Calculated properties

AM05 run on RhPt4 [R-3m] finished: calculated bandgap = 0.00 eV
SevenNet-l3i5 (machine-learned potential) run on CsKAg2F6 [I422] (remark: doubtful) finished: θ_D^el = 237.2 K
rev-vdW-DF2 run on ZrSnS4 [Pmn21], free-standing 2D crystal, number of layers: 1 finished: calculated bandgap = 0.24 eV
r2SCAN run on MgZn3S2Te2 [P3m1], Al substituting for Mg (next to 3 S and 1 Te), 1 in 6 (remark: doubtful) finished: net spin magnetization integrated over the cell = 0.325 Bohr magnetons, maximum local spin moment = 0.048 Bohr magnetons
WC run on PdCuAl2 [P4/mmm], neutral Cu-on-Pd antisite, 32 atoms per supercell, pure elements as reference (remark: doubtful: it includes the strain energy of another functional's geometry) finished: defect formation enthalpy ΔH_f = 1.47 eV
HSE06 run on Pb10S9Se [C2/m], neutral S vacancy (site 1 of 5), 40-atom cell finished: mean radial displacement of the defect's first coordination shell (positive outward) = -0.064 angstrom, largest host-atom relaxation distance = 0.065 angstrom
r²SCAN+rVV10+SOC run on BaIr2In5 [Immm] finished: calculated bandgap = 0.00 eV
PET-OMat-S (machine-learned potential) run on Au2GaSb [I-42d], (110) surface, 9.6 Å film (remark: doubtful: the cell's symmetry or starting geometry may have kept it from a lower structure) finished: E_surf = 0.32 J m⁻²
HSE06 run on CaAl2Te4 [I422], (100) facet, 12.0 Å thick layer finished: average nearest-neighbor distance ⟨d_NN⟩ = 2.725 angstrom, extent of the slab's atomic coordinates along the surface normal = 11.19 angstrom, shortest interatomic distance = 2.612 angstrom
HSE06 run on Hf6CuZn5 [Immm], (001) facet, 20.7 Å thick layer finished: calculated bandgap = 0.00 eV
PBEsol run on Ti5Pt5Ge3Si2 [R3m] finished: heat of formation = -0.93 eV/atom
PBEsol+D3(BJ) run on Sb4STe5 [C2/m], free-standing 2D crystal, 2 ML finished: conduction band minimum below the vacuum level = 4.26 eV
r²SCAN+D3(BJ)-ATM+SOC run on Ta2W4CN5 [P3m1], neutral vacancy on the W sublattice (site 1 of 4), 48-atom supercell finished: density of states within about 0.4 eV of the Fermi energy = 0.293 states/eV per atom
PBEsol run on monoclinic InVO4 [C2/m], O-site Ge (site 4 of 5), substituted fraction x = 1/16 finished: net spin magnetization integrated over the cell = 2 Bohr magnetons
r2SCAN run on La2Rh3CuGa4 [P-4m2] finished: a-axis lattice constant = 4.308 angstrom, cell length c = 10.11 angstrom
r2SCAN run on CaNbO3 [R3c], Ca-site Na, substituted fraction x = 1/6 finished: density of states within about 0.4 eV of the Fermi energy = 0.287 states/eV per atom
LDA run on Al2GeSe [I-42d] (remark: doubtful: it includes the strain energy of another functional's geometry) finished: heat of formation = -0.34 eV/atom
MACE-MPA-0 (machine-learned potential) run on Ru2RhCo3 [P3m1] finished: isotropic shear modulus μ (Hill approximation) = 124.5 GPa, E_Hill = 318.7 GPa, stiffness matrix element C11 = 456.0 GPa, stiffness matrix element C12 = 162.6 GPa, stiffness matrix element C13 = 131.5 GPa, stiffness matrix element C33 = 411.9 GPa
PBEsol run on Cu2SnS3 [Cmc21], (100) facet, 11.4 Å thick layer finished: calculated minimum direct energy gap = 0.289 eV
r2SCAN run on TiRhPdCu [Pmmm], Ti-site Zr, substituted fraction x = 1/8 finished: substitutional energy = -0.22 eV
r2SCAN run on Pb5S2SeTe2 [C2/m], (010) facet, 4.4 Å thick layer finished: calculated minimum direct energy gap = 1.680 eV
PBEsol run on CaIn2SnTe4 [P2/m], neutral Te interstitial, 32-atom cell, from the pure elements finished: defect formation enthalpy ΔH_f = 1.47 eV
SG4 run on BeZn3S2Se2 [R3m], (11-20) facet, 3.8 Å thick layer (remark: doubtful: it includes the strain energy of another functional's geometry) finished: E_surf = 0.34 J m⁻²
PBEsol run on SrCoRuGe2 [I-4m2], (100) facet, 8.2 Å thick layer (remark: doubtful: the gap is so narrow that the bands may be crossed or inverted) finished: calculated minimum direct energy gap = 0.192 eV